DFT-r2SCAN gives Cr<sub>5</sub>Rh<sub>6</sub>Cu (Immm, no. 71) a ΔH<sub>f</sub> of -0.12 eV atom⁻¹.
DFT-r2SCAN gives Ca<sub>2</sub>Cu<sub>3</sub>AgGa<sub>4</sub> (P-4m2, no. 115) an imaginary dielectric function ε<sub>2</sub> (interband only) at 3 eV of 3.7 and an imaginary dielectric function ε<sub>2</sub> (interband only) at 5 eV of 5.5.
DFT-r2SCAN predicts that LaIrSn<sub>3</sub> (I4mm, no. 107) has a ħω_p (intraband, unscreened) of 3.27 eV, a minimum unscreened plasma energy over polarizations of 3.13 eV, a lowest plasmon frequency of 13.67 eV, an α<sub>s</sub> (opaque sample) of 44 %, a fraction of daylight transmitted by a 10-nm-thick film of 22 % and a spectral width of the hyperbolic regime of 0.00 eV.
DFT-r2SCAN predicts that Mg<sub>2</sub>VPd<sub>8</sub> (C2/m, no. 12) has a V-3d N(E<sub>F</sub>) per eV per V atom of 1.77 and a Pd-4d N(E<sub>F</sub>) per eV per Pd atom of 0.37.
DFT-r2SCAN predicts that LaNiCuGaSn (P4/nmm) has a Ni NQCC (absolute value) of 5.14 MHz, a highest Ni NQR frequency of 2.57 MHz, a V<sub>zz</sub>(Cu) of 1.28 ×10²¹ V/m², an electric field gradient asymmetry η at the copper nucleus of 0.00, a Cu NQCC (absolute value) of 6.83 MHz and a highest Cu NQR frequency of 3.42 MHz.
DFT-r2SCAN gives CdGa<sub>4</sub>As<sub>4</sub>Se (R3m, no. 160) an in-plane (ab) hole effective mass of 0.34 m_e and an effective hole mass along the crystallographic c axis of 2.5 m_e.
r2SCAN+rVV10 predicts that BaPb<sub>2</sub>Cl<sub>6</sub> (P-31m, no. 162) has an n-type DOS effective mass of 0.77 m_e, an effective density of states for electrons at T = 300 K of 1.7e+19 cm⁻³, an energy of the next conduction band above the lowest one of 0.80 eV, a hole effective mass m<sub>h</sub>* of 1.9 m_e, a hole DOS effective mass of 1.8 m_e and a valence-band effective DOS at 300 K of 6.1e+19 cm⁻³.
r2SCAN+U gives La<sub>2</sub>NiSnO<sub>6</sub> (R-3, no. 148) a Sn 5s PDOS per atom integrated over occupied states of 0.6, a Sn 5s-band center vs. VBM (occupied states) of -6.90 eV, a Sn 5p PDOS per atom integrated over occupied states of 0.8, a Sn 5p-band center vs. VBM (occupied states) of -4.29 eV, an O 2p PDOS per atom integrated over occupied states of 5.0 and an O 2p-band center vs. VBM (occupied states) of -2.52 eV.